According to r2SCAN, Hf3V6C8 (P-31m) (no spin) has a crystallographic density D_x of 8.52 g/cc, a crystal binding energy relative to isolated atoms of 7.09 eV atom⁻¹ and a density of states at the Fermi level of 0.278 per eV per atom.

According to r2SCAN, Rh2Pt8Si5 (I4/mmm) has a crystallographic density D_x of 13.95 g/cc, a decomposition energy (negative if stable) of -4 meV/atom, a crystal binding energy relative to isolated atoms of 6.10 eV atom⁻¹ and a density of states at the Fermi level of 0.23 per eV per atom.